[r²SCAN] sodium aluminum carbonate hydroxide (NaAl(CO3)(OH)2) in Imma, orthorhombic: D_calc = 2.45 g/cm³, E_hull (compound itself excluded from the hull) = -11 meV/atom, E_coh = 5.09 eV/atom [measured: density 2.46 g/cm³ (dawsonite, calculated from X-ray cell)]
[r2SCAN+rVV10] Cu3Ga2P4 in R-3m: D_calc = 4.95 g/cm³, E_hull (compound itself excluded from the hull) = 84 meV/atom, E_coh = 3.84 eV/atom, total DOS at the Fermi energy = 0.28 per eV per atom
[r²SCAN] LaO6TiV in P-1, triclinic: D_calc = 4.38 g/cm³, E_hull (compound itself excluded from the hull) = 29 meV/atom, E_coh = 6.64 eV/atom
[r²SCAN] Mn2V5Zn3 in Pmma, orthorhombic: D_calc = 6.88 g/cm³, E_hull (compound itself excluded from the hull) = 26 meV/atom, E_coh = 3.54 eV/atom, total DOS at the Fermi energy = 0.52 per eV per atom